{"formula": "SiO2 (amorphous, dried, strained and exposed Si, free OH: 1.4/nm²)", "case": "C atom (bonded to 2 H, N and C; one of 4 alike) of intact adsorbed Hf(NEtMe)4, adsorbed at a surface density of 0.69 × 10¹⁴ per cm²", "xc": "r²SCAN on r²SCAN+rVV10 geometries", "remark": "one small patch, and a learned potential made the glass; the surface is metastable, as it has a lower form; at best metastable, as a reacted form is lower", "C Bader charge (ground state) [e]": 0.37, "Bader charge of C with the core hole (hole charge included) [e]": -0.74, "number of electrons gained by the adsorbate on core-hole formation from Bader analysis, which overestimates the charge transfer": 0.08, "range of initial-state C 1s core-level shifts among like atoms (max − min) [eV]": 0.36}